[harmonic transition-state theory on optB88-vdW//rev-vdW-DF2] HCOOH(a) → CHOH(a) + O(a) on Ru(101̄5) precovered with 0.6 p-cymene/nm², 1.69 nm² cell, cymene: p-cymene (remark: the same calculation in rev-vdW-DF2 missed its lab check on clean surfaces' barriers; the barrier may be far too high, as the path may not begin at the reactant's lowest pose; the search may have missed a lower arrangement of the layer; any barrier to entering the layer is left out): log10 of the reactive sticking probability at 300 °C, assuming no blocking by the layer = -0.2
[harmonic transition-state theory on optB88-vdW//rev-vdW-DF2] (CH₃)₂NNH₂(a) → N(CH₃)₂(a) + NH₂(a) on Mo(110) precovered with 3.6 × 10¹⁴ PF₃/cm², A = 1.12 nm² (remark: the same calculation in rev-vdW-DF2 missed its lab check on clean surfaces' barriers; any barrier to entering the layer is left out; may be too fast, as any rise to the separated fragments isn't counted): log10 of the reactive sticking probability at 300 °C, assuming no blocking by the layer = 0.0